Calculated properties

crystal; symmetry; case; theory; remark; result
NbNi2Si2; I4/mmm, tetragonal; -; PBEsol; -; "electronic DOS in a window of about ±0.2 eV centered on the Fermi energy 0.580 states/eV per atom; arithmetic mean of the Voigt and Reuss shear moduli 87.52 GPa; Hill-averaged Young's modulus 230.4 GPa; single-crystal elastic constant C11 283.9 GPa; single-crystal elastic constant C12 165.5 GPa; single-crystal elastic constant C13 163.1 GPa"
HgNi; Pm-3m; -1.5% biaxial strain in the (001) plane; PBEsol; -; "electronic DOS in a window of about ±0.2 eV centered on the Fermi energy 0.610 states/eV per atom; average Fermi velocity 5.388 10⁵ m/s; ΔE vs. the undeformed cell 0.864 meV atom⁻¹; mean in-plane normal stress in the tension-positive convention -0.506 GPa"
RhCoAl2; Fm-3m, cubic; -; r²SCAN; -; "electronic DOS in a window of about ±0.2 eV centered on the Fermi energy 0.338 states/eV per atom; average Fermi velocity 4.040 10⁵ m/s; arithmetic mean of the Voigt and Reuss shear moduli 110.2 GPa; Hill-averaged Young's modulus 280.4 GPa; single-crystal elastic constant C11 315.6 GPa; single-crystal elastic constant C12 150.3 GPa"
BaInAlGe2; P3m1, trigonal; -; rev-vdW-DF2; -; electronic DOS in a window of about ±0.2 eV centered on the Fermi energy 0.157 states/eV per atom
HfNb3CN2; Imm2, orthorhombic; -; r²SCAN; -; electronic DOS in a window of about ±0.2 eV centered on the Fermi energy 0.422 states/eV per atom
Re3Se4Te2; P-3m1, trigonal; -; PBEsol; -; electronic DOS in a window of about ±0.2 eV centered on the Fermi energy 0.912 states/eV per atom
α-Zr; P63/mmc; +1.5% shear strain between [11-20] and [0001]; SCAN+rVV10; -; "electronic DOS in a window of about ±0.2 eV centered on the Fermi energy 0.934 states/eV per atom; average Fermi velocity 3.278 10⁵ m/s; ΔE vs. the undeformed cell 0.393 meV atom⁻¹; shear stress τ 0.390 GPa"
Sr2NiCuSb2; P-6m2, hexagonal; -; GAM; -; electronic DOS in a window of about ±0.2 eV centered on the Fermi energy 0.659 states/eV per atom
NiB4; R-3m; -1% biaxial strain in the (0001) plane; r²SCAN; -; "electronic DOS in a window of about ±0.2 eV centered on the Fermi energy 0.154 states/eV per atom; ΔE vs. the undeformed cell 1.958 meV atom⁻¹; mean in-plane normal stress in the tension-positive convention -4.332 GPa"
SrIrNiP2; I-4m2; on the lattice of CaIrNiP2; OFR2; -; electronic DOS in a window of about ±0.2 eV centered on the Fermi energy 0.665 states/eV per atom
Al4NAs3; Amm2, orthorhombic; +1% biaxial strain in the (010) plane; PBEsol; doubtful: the average over energy may be far from the value at the Fermi level itself, and can even change the other way; electronic DOS in a window of about ±0.2 eV centered on the Fermi energy 0.137 states/eV per atom
ZrTiAs2; P-3m1, trigonal; -; LDA; -; electronic DOS in a window of about ±0.2 eV centered on the Fermi energy 0.745 states/eV per atom
RuPdZnGa; Pmmm, orthorhombic; -; LDA; -; "electronic DOS in a window of about ±0.2 eV centered on the Fermi energy 0.391 states/eV per atom; average Fermi velocity 5.001 10⁵ m/s"
TaW2; Cmcm, orthorhombic; on the lattice of TaNb2; r²SCAN; -; electronic DOS in a window of about ±0.2 eV centered on the Fermi energy 0.489 states/eV per atom
Ti2N2Se; P-3m1; -; HSE06; -; electronic DOS in a window of about ±0.2 eV centered on the Fermi energy 0.054 states/eV per atom
PtAg3Zn4; P4/mmm, tetragonal; -; r²SCAN; -; electronic DOS in a window of about ±0.2 eV centered on the Fermi energy 0.272 states/eV per atom